## Mg₂TeO₅ (C2/c, no. 15)
r2SCAN meta-GGA results
energy offset between the first and second valence bands: 0.14 eV

## Fr₂Cd₂Te₃ (C2/m, no. 12)
r2SCAN+rVV10 results
energy offset between the first and second valence bands: 0.44 eV

## Ba₃Ga(BO₃)₃ (R3̄, no. 148)
r2SCAN meta-GGA results
energy offset between the first and second valence bands: 0.00 eV

## ordered Rb₁.₅Na₀.₅Se (Ibam, no. 72)
r2SCAN+rVV10 results
energy offset between the first and second valence bands: 0.00 eV

## HoPS (Pnma, no. 62)
r2SCAN meta-GGA results
energy offset between the first and second valence bands: 0.00 eV

## NH4(C2HO4)(C2H2O4)·2H2O (P-1)
r2SCAN+rVV10 results
energy offset between the first and second valence bands: 0.00 eV

## C9H7Br2NO2 (Cc)
r2SCAN+rVV10 results
energy offset between the first and second valence bands: 0.00 eV

## C6H12N2O3 (P-1)
r2SCAN+rVV10 results
energy offset between the first and second valence bands: 0.13 eV